First-principles data

Pt₂Ag₂O₇ (#227) / r²SCAN / Ag 4d partial density of states at the Fermi level per eV per Ag atom: 0.21 / Pt 5d partial density of states at the Fermi level per eV per Pt atom: 0.37 / O 2p partial density of states at the Fermi level per eV per O atom: 0.26
CrInScF₆ (#5) / r2SCAN+U / EFG V_zz (Sc): 1.76 ×10²¹ V/m² / Sc quadrupolar asymmetry parameter η_Q: 0.56 / modulus of the scandium nuclear quadrupole coupling e²Qq/h: 9.35 MHz / highest-frequency Sc NQR line: 1.94 MHz / EFG V_zz (In): 3.44 ×10²¹ V/m² / In quadrupolar asymmetry parameter η_Q: 0.16
Hf3Re2Tl (P4/mmm) / r²SCAN / electronic DOS at the Fermi energy: 0.41 per eV per atom
In₃Pd₂Ca₃Ge (#189) / r²SCAN / Ca 3d partial density of states at the Fermi level per eV per Ca atom: 0.26 / Pd 4d partial density of states at the Fermi level per eV per Pd atom: 0.11 / In 5s partial density of states at the Fermi level per eV per In atom: 0.050 / In 5p partial density of states at the Fermi level per eV per In atom: 0.31 / Ge 4s partial density of states at the Fermi level per eV per Ge atom: 0.040 / Ge 4p partial density of states at the Fermi level per eV per Ge atom: 0.20
ZnCs₄H₆ (#8) / r2SCAN+rVV10 / enthalpy of formation: -0.28 eV per atom
HoHS (P-6m2) / r²SCAN / mean Bader charge on holmium atoms: 1.89 e / mean Bader charge on hydrogen atoms: -0.60 e / mean Bader charge on sulfur atoms: -1.29 e
InCeBa₂Se₅ (#36) / r2SCAN+rVV10 / cell volume per atom: 30.6 Å³/atom
HgC₁₂N₆H₈Br₂ (#2) / r2SCAN+rVV10 / stiffness coefficient c11: 33.3 GPa / stiffness coefficient c12: 11.8 GPa / stiffness coefficient c13: 10.5 GPa / stiffness coefficient c22: 14.7 GPa / stiffness coefficient c23: 11.1 GPa / stiffness coefficient c33: 17.7 GPa
Ti₄C₃O (#65) / r²SCAN / stiffness coefficient c44: 187 GPa / stiffness coefficient c55: 186 GPa / stiffness coefficient c66: 185 GPa
Sr2Ag7In (P-4m2) / r²SCAN / ρλ along the worst axis: 17.9 ×10⁻¹⁶ Ω m²
NiZrHfP (#11) / r²SCAN / bulk elastic modulus: 169 GPa
OsCoRaO₆ (#149) / r2SCAN+U / mean local plus induced spin moment per Os atom: 1 Bohr magnetons
GaPdRu₂Sc₄ (#166) / r²SCAN / avg. Bader vol. (Sc): 10.5 Å3 / avg. Bader vol. (Ru): 25.4 Å3 / avg. Bader vol. (Pd): 23.1 Å3 / avg. Bader vol. (Ga): 21.1 Å3
CrCl₂ (chromium(II) chloride) (#14) / r2SCAN+U / 3d orbital population per Cr atom (occupied states): 4.6 / band center ε_3d − E_VBM of occupied Cr states: -1.66 eV / 3p orbital population per Cl atom (occupied states): 5.5 / band center ε_3p − E_VBM of occupied Cl states: -3.67 eV
AlY₂Te (#63) / r2SCAN+rVV10 / electronic DOS at the Fermi energy: 0.60 per eV per atom
CoFeSi (#189) / r²SCAN / absorption cross section per unit volume of a small sphere in water from 400 to 700 nm: 15 μm²/μm³ / absorption cross section per unit volume of a small sphere in water from 700 to 1350 nm: 3.8 μm²/μm³